{"compound": "rutile germanium oxide", "space_group": "P42/mnm", "system": "Ni atom occupying a Ge lattice site (Ni_Ge), spin state with total moment 0 μB for defect charge 0 and 1 μB for defect charge -1", "method": "HSE06", "remark": "such barriers missed their lab check, and real ones can be far lower", "Marcus capture barrier (electron capture at charge 0) [eV]": 0.70, "classical capture barrier from the configuration-coordinate curves (hole capture at charge -1) [eV]": 0.01, "Marcus capture barrier (hole capture at charge -1) [eV]": 0.01}
{"compound": "aluminum nitride (AlN)", "system": "Ca atom occupying an Al lattice site neighboring an Al vacancy (Ca_Al–V_Al), N↑ − N↓ equivalent to 1 μB at q = -1 and 2 μB at q = -2, higher-lying local minimum at q = -1", "method": "HISS", "remark": "may be a broken-symmetry spin state; the pair isn't bound at some charges; this method missed its lab check", "transition level above valence band (-1/-2) [eV]": 2.63, "transition level below conduction band (-1/-2) [eV]": 3.99}